Computed values

ferroelectric orthorhombic HfO₂, Hf-site Lu (LuHf), charge 0, spin 1/2, about C1 symmetry, nucleus: Lu with 7 O at 2.13 to 2.43 Å, part of the defect, 4.66 Å from the atom with the most spin
functional: HSE06
remark: a lower, rearranged state exists; the defect's images may have set the spin's place; the electron may be partly the host's own
net spin on the atom (in its Voronoi cell): 0.005 electrons
net p spin on the atom (in its PAW sphere): 0.002 electrons
net d spin on the atom (in its PAW sphere): 0.001 electrons
net f spin on the atom (in its PAW sphere): 0.005 electrons

amorphous indium gallium zinc oxide with an atomic ratio of In:Ga:Zn = 4:1:1, In atom (bonded to 5 O; 3.03 Å from the defect) at interstitial H (charge -1; as a hydroxyl; nearest metals Zn at 2.3 Å, In at 2.6 Å, In at 2.6 Å, Zn at 2.9 Å and In at 3.0 Å)
functional: r2SCAN
remark: not checked against measurements; a learned potential made the glass; it may ionize in a larger cell; metals trap two of the electrons, and in HSE06 such forms are almost never as stable as charge +1; without the cell's charged background, about 0.2 eV higher per unit of positive charge; with the core hole its sign may differ
initial-state In 1s binding-energy shift (relative to its element's mean in the defect-free film): -0.08 eV
initial-state In 1s binding-energy shift (relative to the same atom without the defect): 0.13 eV

GaAlAs2 (P-4m2) with C on 6.25% of the Al sites (6.8×10²⁰ cm⁻³), ordered alloy, periodic array of neutral dopants, at the undoped r2SCAN lattice, no spin-orbit coupling
functional: LAK on r²SCAN geometries
remark: not checked against measurements
magnetic moment per dopant: 0.96 μB
magnetic moment on C: 0.13 μB
magnetic moment on C's neighbors: 0.21 μB

SiHCl₃* dissociation to SiHCl₂* + Cl* over Cl-precovered (8.1 nm⁻²), Si-terminated tetragonal MoSi₂(112), periodic surface cell of 1.24 square nanometres
functional: harmonic transition-state theory on RPBE//rev-vdW-DF2
remark: the layer has a lower arrangement that the search missed; the surface itself rearranges; the layer rearranges into a higher form than its reference, and a lower one may exist; may include a further rebuilding of the surface
log10 of the reaction probability per collision from the gas (300 °C, if the layer doesn't block it): -39.8

wurtzite GaN (P63mc), Si on Ga's site next to a vacancy of Ga, net spin 1 μB at charge -1 and 0 μB at charge -2
functional: DD-r²SCAN
transition level above valence band (-1/-2): 2.17 eV
transition level below conduction band (-1/-2): 1.52 eV

SnF4(001), reaction Sn* + 4 F* + 2 CO(g) → Sn vacancy + SnF4(CO)2(g) at a top Sn atom (originally bonded to 6 F), 1.65 nm² cell
functional: r²SCAN+rVV10
remark: not checked against measurements
overall reaction energy per atom removed: 3.94 eV

O₂_ad → 2 O_ad on Ir(211) with a preadsorbed O layer of 9.1 atoms nm⁻², periodic surface cell of 1.09 square nanometres
functional: rev-vdW-DF2
remark: the layer has a lower arrangement that the search missed; the layer rearranges into a higher form than its reference, and a lower one may exist; the search may have missed a lower arrangement of the layer
O-O distance in the transition state (breaking bond): 1.76 Å
magnitude of the transition state's imaginary frequency (rigid slab): 350 cm-1
net Bader charge on the adsorbate in the transition state: -0.84 e
zero-point correction to the forward barrier: -0.03 eV

hexagonal TiB₂ (P6/mmm), bound C–vacancy pair, with the vacancy on the Ti site,, 3-fold B-coordinated C, matrix B moved away from the lattice positions
functional: r2SCAN
vibrational energy ħω of C in the fixed host (lowest of three modes): 60 meV
vibrational energy ħω of C in the fixed host (middle of three modes): 83 meV
vibrational energy ħω of C in the fixed host (highest of three modes): 89 meV

gaseous tBu-dad, name: 1,4-di-tert-butyl-1,4-diazabutadiene
functional: G0W0@ωB97X-D3(BJ)//ωB97X-D3(BJ)
binding energy of occupied level 13 (counted from the highest, with levels of like energy grouped): 15.6 eV
binding energy of occupied level 14 (counted from the highest, with levels of like energy grouped): 16.3 eV
binding energy of occupied level 15 (counted from the highest, with levels of like energy grouped): 17.7 eV
binding energy of occupied level 16 (counted from the highest, with levels of like energy grouped): 18.2 eV
binding energy of occupied level 17 (counted from the highest, with levels of like energy grouped): 19.3 eV

SiHF₂* → SiF₂* + H* on the Si-terminated Mo₅Si₃(110) surface
functional: rev-vdW-DF2
Si-H distance in the transition state (breaking bond): 2.82 Å
magnitude of the transition state's imaginary frequency (rigid slab): 626 cm-1
net Bader charge on the adsorbate in the transition state: -0.73 e
zero-point correction to the forward barrier: -0.07 eV

clean p(2×2)-reconstructed Si(100) surface with asymmetric dimers, band of the antisymmetric deformation of CH3 bonded to Si (mixed with the umbrella of CH3 bonded to N; 6 modes per cell) at the reacting site after the step SiMe3(NMe2) → SiMe3* + NMe2*, slab model with a cell area of 1.2 nm²
functional: r²SCAN+rVV10
remark: not checked against measurements; the product may have lower forms
infrared intensity (per cell, field normal to the surface): 3.9 km/mol

A-type La₂O₃, H-Y pair (Hᵢ–Y(La)), charge 0, spin 1/2, about Cs symmetry, nucleus: Y with 7 O at 2.24 to 2.74 Å, part of the defect, 4.8 Å from the atom with the most spin
functional: PBEsol on HSE06 geometries
remark: this charge is never the stable one
net spin on the atom (in its Voronoi cell): 0.003 electrons